1. BCo3Sc (space group Pm-3m): r2SCAN average Bader volume of Sc 9.9 Å³, average Bader volume of Co 13.1 Å³, average Bader volume of B 7.7 Å³
2. Ge3Ir2La3 (space group Cmcm): r2SCAN average Bader volume of La 22.7 Å³, average Bader volume of Ir 25.1 Å³, average Bader volume of Ge 22.1 Å³
3. Al3Ti2V4 (space group C2/m): r2SCAN average Bader volume of Ti 12.4 Å³, average Bader volume of V 15.0 Å³, average Bader volume of Al 17.3 Å³
4. Mg4HfNb3N8 (space group R-3m): r2SCAN average Bader volume of Mg 4.7 Å³, average Bader volume of Hf 10.1 Å³, average Bader volume of Nb 10.4 Å³, average Bader volume of N 13.7 Å³
5. CsMgPuS3 (space group Cmcm): r2SCAN+rVV10 average Bader volume of Cs 38.6 Å³, average Bader volume of Mg 6.0 Å³, average Bader volume of Pu 20.7 Å³, average Bader volume of S 36.2 Å³
6. K3NaO8Ru2 (space group C2/c): r2SCAN average Bader volume of K 19.2 Å³, average Bader volume of Na 8.2 Å³, average Bader volume of Ru 12.4 Å³, average Bader volume of O 17.6 Å³
7. PdTaZr2 (space group P4/mmm): r2SCAN average Bader volume of Zr 15.6 Å³, average Bader volume of Ta 23.5 Å³, average Bader volume of Pd 22.8 Å³
8. Y2PTe (space group R3m): r2SCAN+rVV10 average Bader volume of Y 16.3 Å³, average Bader volume of P 31.4 Å³, average Bader volume of Te 39.1 Å³
9. F34Fe7Pb7 (space group P-1): r2SCAN+U average Bader volume of Pb 20.8 Å³, average Bader volume of Fe 7.6 Å³, average Bader volume of F 14.1 Å³
10. Ag6CdTe4 (space group I-42m): r2SCAN+rVV10 average Bader volume of Ag 19.4 Å³, average Bader volume of Cd 20.9 Å³, average Bader volume of Te 32.3 Å³
11. Pt2S3Sr (space group P4_12_12): r2SCAN average Bader volume of Sr 21.3 Å³, average Bader volume of Pt 22.8 Å³, average Bader volume of S 23.9 Å³
12. H7Mg2Na3 (space group I4/mmm): r2SCAN average Bader volume of Na 9.8 Å³, average Bader volume of Mg 5.6 Å³, average Bader volume of H 14.5 Å³
13. Br6CaNaTl (space group P-31c): r2SCAN+rVV10 average Bader volume of Na 9.9 Å³, average Bader volume of Tl 19.4 Å³, average Bader volume of Ca 13.6 Å³, average Bader volume of Br 39.7 Å³
14. Cu2NiO24P6V3 (space group P1): r2SCAN+U average Bader volume of Cu 10.5 Å³, average Bader volume of Ni 8.4 Å³, average Bader volume of V 6.8 Å³, average Bader volume of P 2.8 Å³, average Bader volume of O 14.7 Å³
15. I8Pb3Sr (space group R-3m): r2SCAN+rVV10 average Bader volume of Sr 20.3 Å³, average Bader volume of Pb 26.8 Å³, average Bader volume of I 51.6 Å³
16. BNNiPa (space group P4/nmm): r2SCAN average Bader volume of Pa 17.3 Å³, average Bader volume of Ni 10.9 Å³, average Bader volume of B 6.7 Å³, average Bader volume of N 11.6 Å³
17. CuNpSe2 (space group P2_1/c): r2SCAN average Bader volume of Cu 13.9 Å³, average Bader volume of Np 21.4 Å³, average Bader volume of Se 26.9 Å³
18. LaNiSn (space group P-62m): r2SCAN average Bader volume of La 22.2 Å³, average Bader volume of Ni 18.6 Å³, average Bader volume of Sn 25.6 Å³
19. InMgSr4 (space group C2/c): r2SCAN average Bader volume of Sr 31.3 Å³, average Bader volume of Mg 63.8 Å³, average Bader volume of In 79.6 Å³
20. C20H20N2O6 (space group P-1): r2SCAN+rVV10 average Bader volume of C 9.2 Å³, average Bader volume of H 5.4 Å³, average Bader volume of O 15.7 Å³, average Bader volume of N 13.4 Å³
21. Co2InMg2 (space group Immm): r2SCAN average Bader volume of Mg 6.5 Å³, average Bader volume of Co 23.0 Å³, average Bader volume of In 25.5 Å³
22. Al2CuSr2 (space group Immm): r2SCAN average Bader volume of Sr 22.2 Å³, average Bader volume of Cu 30.4 Å³, average Bader volume of Al 28.2 Å³
23. AgF6FeNi (space group P-31c): r2SCAN+U average Bader volume of Ag 20.1 Å³, average Bader volume of Ni 8.9 Å³, average Bader volume of Fe 7.3 Å³, average Bader volume of F 14.4 Å³
24. thallium chromate (space group C2/m): r2SCAN average Bader volume of Tl 27.3 Å³, average Bader volume of Cr 7.2 Å³, average Bader volume of O 15.7 Å³
25. Ag4Zn (space group I4/mmm): r2SCAN average Bader volume of Ag 17.4 Å³, average Bader volume of Zn 13.4 Å³
26. AlH6La (space group R-3m): r2SCAN average Bader volume of La 19.8 Å³, average Bader volume of Al 4.5 Å³, average Bader volume of H 8.8 Å³
27. Ca2IrNi3Sn4 (space group P-4m2): r2SCAN average Bader volume of Ca 14.2 Å³, average Bader volume of Ni 17.6 Å³, average Bader volume of Ir 25.6 Å³, average Bader volume of Sn 23.3 Å³
28. SrCa2Pd8Pt (space group R-3m): r2SCAN average Bader volume of Sr 17.8 Å³, average Bader volume of Ca 13.2 Å³, average Bader volume of Pd 19.5 Å³, average Bader volume of Pt 22.9 Å³
29. C15 Fe2Ti: r2SCAN average Bader volume of Ti 10.9 Å³, average Bader volume of Fe 14.4 Å³
30. C16H20Cl2CuN4O10 (space group P-1): r2SCAN+rVV10 average Bader volume of N 12.8 Å³, average Bader volume of H 5.5 Å³, average Bader volume of Cu 10.8 Å³, average Bader volume of C 9.0 Å³, average Bader volume of O 16.1 Å³, average Bader volume of Cl 5.4 Å³
31. GeRb2S4Zn (space group Fddd): r2SCAN+rVV10 average Bader volume of Rb 28.7 Å³, average Bader volume of Zn 13.5 Å³, average Bader volume of Ge 12.5 Å³, average Bader volume of S 34.1 Å³
32. RbSnVCl6 (space group P312): r2SCAN+U+rVV10 average Bader volume of Rb 28.6 Å³, average Bader volume of Sn 22.2 Å³, average Bader volume of V 9.5 Å³, average Bader volume of Cl 33.4 Å³